Computed values

* amorphous Hf1O1.71N0.19 on 4H-SiC: r2SCAN with hybrid band edges (remark: a learned potential made the glass; this method failed a lab check: barrier for electrons) conduction-edge offset (barrier for electrons) 0.668 eV